Simulation summary

tetragonal Mo8Si15Sb (P4mm)
functional: DFT-r2SCAN
bulk modulus B: 210 GPa

orthorhombic CaCuMg14O16 (Pmmm), (100) facet
functional: r2SCAN+U+rVV10
surface energy σ: 1.10 J m-2

triclinic Ba7Bi2V6O25 (P1)
functional: DFT-r2SCAN
mean atomic volume: 15.4 Å³ per atom

rhombohedral Hf3Ta2C5 (R-3m)
functional: DFT-r2SCAN
enthalpy of formation: -0.97 eV per atom